Q: What does r²SCAN on HSE06 geometries give for the Mg_{Al}–Y_{Al} pair in w-aluminum nitride (charge 0, spin 1/2, about Cs symmetry, nucleus: N with 2 Al at 1.87 to 1.88 Å, 1 Mg at 2.12 Å and 1 Y at 2.17 Å, with the most spin)?
A: The CQ(¹⁴N) is 4.57 MHz and the site spin magnetisation (Voronoi-cell integration) is 0.629 electrons.

Q: What does r²SCAN on HSE06 geometries give for the Al_{B}–N_{B} pair in hexagonal boron nitride (at the measured lattice, charge -1, spin 1/2, about C1 symmetry, nucleus: N with 2 B at 1.41 Å and 1 Al at 1.80 Å, 3.4 Å from the atom with the most spin) (remark: this charge is never the stable one; a lower, rearranged state exists)?
A: The CQ(¹⁴N) is -2.61 MHz and the site spin magnetisation (Voronoi-cell integration) is 0.050 electrons.